Cu(dmap)2* to Cu(CH$_3$N(CH$_3$)CH$_2$C(CH$_3$)O)(dmap)* + H* step on Al-terminated θ-CuAl$_2$(001) at a CH$_3$CH(CH$_2$)CH$_3$ precoverage of 2.7 per nm², 1.83 nm² cell, dmap: 1-dimethylamino-2-propoxide
functional: harmonic transition-state theory on optB88-vdW//rev-vdW-DF2
remark: the same calculation in rev-vdW-DF2 missed its lab check on clean surfaces' barriers; the surface itself rearranges; the layer rearranges into a higher form than its reference, and a lower one may exist; the search may have missed a lower arrangement of the layer; may be too fast, as any rise to the separated fragments isn't counted
log10(k$_1$/s⁻¹), forward step, T = 200 °C: 1.1
log10(k$_1$/s⁻¹), forward step, T = 300 °C: 3.3
log10(k$_1$/s⁻¹), forward step, T = 400 °C: 4.8

reaction Ir(MeCp)(chd)* → Ir(cyclo[C(CH2)CHCHCHCH])(chd)* + H* on Ir(211) precovered with 7.7 CO per nm², 1.82 nm² cell, chd: 1,3-cyclohexadiene
functional: harmonic transition-state theory on RPBE//rev-vdW-DF2
remark: an adsorbate's ring lies on the surface, and has nearly left its metal; may be too fast, as any rise to the separated fragments isn't counted; the reactant is unbound in this method, so this means little
log10(k$_1$/s⁻¹), forward step, T = 200 °C: 6.6
log10(k$_1$/s⁻¹), forward step, T = 300 °C: 7.7
log10(k$_1$/s⁻¹), forward step, T = 400 °C: 8.4

rock salt-type AlN:Y (25% of cations), relaxed lattice parameters and positions (zero stress), one Al$_{36}$Y$_{12}$N$_{48}$ SQS, no configurational averaging
functional: DFT-PBEsol
remark: the same calculation in r2SCAN+rVV10 missed its lab check
energy difference from the wurtzite phase, E − E$_{wurtzite}$: 95.5 meV per formula unit

hydroxylated α-Al$_2$O$_3$(0001) surface with 15.3 bridging OH groups per nm², band of the antisymmetric Mo-F stretch of F bonded to Mo (3 modes per cell) at the reacting site before the step O-MoF5* + H2O → O-MoF4(OH)* + HF (earlier: MoF6 binds at O-H and loses F as HF), cell area 1.4 nm²
functional: rev-vdW-DF2
remark: not checked against measurements; less sure, as it couples to atoms that were held
IR intensity per cell from the dynamic dipole normal to the surface: 9.5 km/mol